Task: estimate the HSE06@PBE result for Na₂SrPbS₄ (I4̄2m) (on the lattice of Na2SrGeS4).
Answer: calculated smallest direct gap 2.774 eV

Task: estimate the PBE+D3(BJ) result for AlB₃P₄ (P6̄m2).
Answer: density ρ 2.169 g/cm3, average nearest-neighbour interatomic distance 1.981 Å, lattice parameter a 3.431 Å, cell length c 13.76 Å and mean P-site bond distance (CN = 3) 1.981 Å